Calculated properties

Ir<sub>7</sub>Al intermetallic [Fm-3m]; r²SCAN; magnetic moment 0.00 μB per atom
calcium platinum aluminum silicide CaPtAl<sub>4</sub>Si<sub>2</sub> [R-3m]; r²SCAN; magnetic moment 0.00 μB per atom